DFT results

Calculations on the aqueous cleavage of the Si-N bond of Si(OH)3-NHSiH3 (a cluster model of silicon nitride) by HO2⁻ (keeping its O-O bond) (associative pathway, 3 additional explicit waters, etchant concentration 1 mol/L) with ωB97M-V/SMD//B3LYP-D4 (remark: this method missed its lab check) yield an electronic energy of the third intermediate (an adduct) with respect to the isolated reactants of -48.9 kJ mol⁻¹, a ΔE_elec of TS4 (Si–N cleavage) vs. separated reactants of -44.3 kJ mol⁻¹ and a ΔE_elec of the product complex vs. separated reactants of -84.5 kJ mol⁻¹.
Calculations on an isolated system of one neutral fluorine atom and one neutral iron atom (most stable electronic state found within the spin-unrestricted approach) with scalar-relativistic ωB97M-V (remark: unlike r2SCAN's) yield a net number of unpaired spins at a separation of 0.4 Å of 1.
Calculations on gaseous GaCl(NH2)2 (name: diamidochlorogallium) with ωB97X-D3(BJ) yield a Hirshfeld partial charge on gallium of 0.55 e, a Hirshfeld partial charge on chlorine of -0.24 e and a Hirshfeld fragment charge of each amide (NH2) ligand of -0.16 e.
With rev-vdW-DF2, we obtain for the reaction BH2Br* → BHBr* + H* on Mo(110) (remark: not checked against measurements) a reaction energy for separately adsorbed reactants and products of -0.01 eV.